Calculated properties

* Al3Sb2Se [Immm], on the lattice of Sc3Sb2Se: PET-OMAD-S (machine-learned potential) compression modulus 43 GPa
* TaRuPt4 [F-43m]: PBEsol compression modulus 273 GPa
* Sc2PdCu [Fm-3m]: vdW-DF3-opt1 compression modulus 113 GPa
* Fe3N2 [R-3c]: SevenNet-0 (machine-learned potential) compression modulus 176 GPa
* Fe5Co3 [I4/mmm]: r2SCAN compression modulus 205 GPa
* Ti3Nb3Pt2 [Pmm2]: PET-OMat-S (machine-learned potential) compression modulus 176 GPa
* CeAsSb [P4/nmm]: HSE06 compression modulus 84 GPa
* NbCr3Al2C2 [P3m1]: PBEsol compression modulus 193 GPa